{"compound": "Ru (elemental ruthenium)", "space_group": "P63/mmc, #194", "system": "Mn_Ru at a basal <a>-type edge dislocation, Burgers vector 1/3⟨11-20⟩, line along ⟨1-100⟩, glide plane (0001), one defect per 9.3 Å of line", "method": "PBEsol", "dNN(Mn) in the bulk [angstrom]": 2.6, "Löwdin partial charge of Mn in bulk material [e]": 0.33}
{"compound": "Co (cobalt metal)", "space_group": "P63/mmc, #194", "system": "substitutional Mn on the Co site at a prismatic ⟨a⟩ edge dislocation, Burgers vector 1/3⟨11-20⟩, line along [0001], glide plane (1-100), one defect per 8.2 Å of line", "method": "RPBE", "shortest bond length of Mn at the dislocation core [angstrom]": 2.5, "Loewdin partial charge of the manganese atom at the dislocation core [e]": 0.33, "separation between the most favourable binding site and the centre of the dislocation core [angstrom]": 1.4, "excess Voronoi volume of its most stable site in the clean dislocation core [%]": 18.3}
{"compound": "Al (aluminium)", "space_group": "Fm-3m, #225", "system": "substitutional Mn on the Al site at the (111) intrinsic stacking fault", "method": "r2SCAN", "shortest interatomic distance from Mn at the site adjacent to the fault plane (closest site) [angstrom]": 2.793, "shortest interatomic distance to Mn at a site far from the fault [angstrom]": 2.786, "V_rel (far from the fault) [Å^3]": -3.9}